First-principles data

Compound & Symmetry & System & Method & Remark & Result \\
\hline
La4AgAuPb4 & Cm & - & PET-OMAD-S (machine-learned potential) & - & shear modulus (Hill average) 17.61 GPa; Young's modulus (Hill average) 47.89 GPa; Poisson's ratio (Hill average) 0.359; longitudinal speed of sound in a polycrystal 2.864 km/s; transverse speed of sound in a polycrystal 1.342 km/s; elastic Debye temperature 146.9 K \\
GeSi$_5$C$_6$ & P-4m2, #115 & lattice fixed to that of SnSi$_5$C$_6$ & r2SCAN & - & shear modulus (Hill average) 183.0 GPa; Young's modulus (Hill average) 407.8 GPa; elastic constant C11 451.2 GPa; elastic constant C12 -6.96 GPa; elastic constant C13 85.09 GPa \\
Ti5Ru3 & P4/mmm & - & PET-OMAD-S (machine-learned potential) & - & shear modulus (Hill average) 86.08 GPa; Young's modulus (Hill average) 220.3 GPa; elastic constant C11 334.0 GPa; elastic constant C12 83.74 GPa; elastic constant C13 98.15 GPa; elastic constant C33 276.9 GPa \\
VNiBi & P6$_3$/mmc, #194 & - & r2SCAN & not the ground state; doubtful & shear modulus (Hill average) 30.02 GPa; Young's modulus (Hill average) 81.92 GPa; highest zone-centre vibration of the computed cell 208.0 cm⁻¹; Poisson's ratio (Hill average) 0.364; longitudinal speed of sound in a polycrystal 3.682 km/s; transverse speed of sound in a polycrystal 1.700 km/s \\
Sc$_2$PdAg & Fm-3m, #225 & - & PET-OMat-S (machine-learned potential) & - & shear modulus (Hill average) 25.77 GPa; Young's modulus (Hill average) 70.79 GPa; elastic constant C11 110.7 GPa; elastic constant C12 84.21 GPa; elastic constant C44 40.12 GPa; Poisson's ratio (Hill average) 0.373 \\
RuPtNi$_3$Al$_5$ & P4mm, #99 & - & PET-OMat-S (machine-learned potential) & - & shear modulus (Hill average) 71.92 GPa; Young's modulus (Hill average) 188.9 GPa; elastic constant C11 215.6 GPa; elastic constant C12 141.1 GPa; elastic constant C13 142.8 GPa; elastic constant C33 237.7 GPa \\
Li$_8$Sn & I4/mmm, #139 & - & PET-OMat-S (machine-learned potential) & - & shear modulus (Hill average) 7.90 GPa; Young's modulus (Hill average) 20.85 GPa; elastic constant C11 43.68 GPa; elastic constant C12 0.92 GPa; elastic constant C13 9.88 GPa; elastic constant C33 45.07 GPa \\
Ni$_4$Ag & I4/m, #87 & - & SevenNet-l3i5 (machine-learned potential) & - & shear modulus (Hill average) 58.82 GPa; Young's modulus (Hill average) 159.4 GPa; elastic constant C11 257.3 GPa; elastic constant C12 135.9 GPa; elastic constant C13 160.9 GPa; elastic constant C33 224.2 GPa \\